Calculated properties

According to r2SCAN + harmonic transition-state theory, a near-interface Si dangling bond with one O and two Si back-bonds at SiO2-covered Si0.75Ge0.25(001) strained to Si (0.7 Å into the Si0.75Ge0.25 from interface 2, total charge 0, reaction: Si• + H2O → Si-OH + H) (remark: one path at one site in one model; the released atom ends up bonded, not free; only H's modes are counted, with one too many at the saddle; no tunnelling; not checked against measurements) has a kinetic isotope effect on the reverse rate, hydrogen over deuterium (at 125 °C) of 0.5 and a kinetic isotope effect on the reverse rate, hydrogen over deuterium (at 400 °C) of 0.7.
At the r2SCAN + harmonic transition-state theory level, a Si dangling bond (backed by three Si, a model of the Pb1 centre) near the interface of (001) silicon with a SiO2 overlayer (0.6 Å into the Si from interface 2, total charge 0, reaction: Si-H + H2O → Si-OH + H2) (remark: one path at one site in one model; the products have a lower arrangement; only H's modes are counted; no tunnelling; not checked against measurements) shows a kinetic isotope effect on the reverse rate, hydrogen over deuterium (at 125 °C) of 2.5 and a kinetic isotope effect on the reverse rate, hydrogen over deuterium (at 400 °C) of 2.1.
At the r2SCAN + harmonic transition-state theory level, a Si dangling bond (backed by two Ge and one O) near the interface of HfO2/SiO2 on Si0.75Ge0.25(001) strained to Si (0.4 Å into the Si0.75Ge0.25 from interface 4, the lower (001) face of Si0.75Ge0.25 against SiO2, total charge +1, reaction: Si-H + H on an anion → bare Si + H2) (remark: one path at one site in one model; only H's modes are counted; no tunnelling; the same calculation in HSE06 missed its lab check) shows a kinetic isotope effect on the reverse rate, hydrogen over deuterium (at 125 °C) of 2.9 and a kinetic isotope effect on the reverse rate, hydrogen over deuterium (at 400 °C) of 2.4.
According to r2SCAN + harmonic transition-state theory, N_2O≡Si dangling bond near the Si(001)/Si4O5N2 interface (4.1 Å into the amorphous Si4O5N2 from interface 1, total charge 0, reaction: Si-H → bare Si + H on a nearby anion) (remark: one path at one site in one model; an end point may not be fully relaxed; more than one step, with one saddle converged; only H's modes are counted; no tunnelling; not checked against measurements) has a kinetic isotope effect on the reverse rate, hydrogen over deuterium (at 125 °C) of 3.8 and a kinetic isotope effect on the reverse rate, hydrogen over deuterium (at 400 °C) of 2.4.